First-principles data

With r2SCAN meta-GGA, we obtain for CaZnPH (space group P6_3mc) a formation energy of -0.83 eV per atom.
With r²SCAN+D3(BJ), we obtain for Ca3Ag2Zn7 (space group R-3m) a formation energy of -0.26 eV per atom.
Calculations on CaLaNi4Ge2 (space group P-6m2) with HSE06 hybrid DFT (remark: doubtful: it includes the strain energy of another functional's geometry) yield a formation energy of -0.53 eV per atom.
Calculations on Pb2SSe (space group Pmn2_1) with MACE-MPA-0 (machine-learned potential) yield a formation energy of -0.56 eV per atom.